First-principles data

Compound, Space group, System, Method, Remark, Enthalpy of formation [eV per atom]
ordered Cu2ZnSn0.5Ge0.5Se4, "C2, no. 5", -, PBEsol, -, -0.35
Ca2RuCuO6, "R3, no. 146", -, r2SCAN, doubtful, -1.93
TiGeTe6, C2/m, "sheet, 1 layer", r²SCAN+D3(BJ), -, -0.24
ordered Cr3Sn0.75Si0.25, "Fm-3, no. 202", -, r2SCAN, -, 0.33
Ti7C2N5, "C2/m, no. 12", -, SevenNet-0 (machine-learned potential), -, -1.56
Cd5HgTe6, "P31m, no. 157", -, PET-OMAD-S (machine-learned potential), -, -0.34
Ni2SnSb, "Pmmn, no. 59", -, SevenNet-0 (machine-learned potential), -, -0.29
SrAg2GeS4, "I222, no. 23", -, PET-MAD-S 1.6 (machine-learned potential), -, -0.91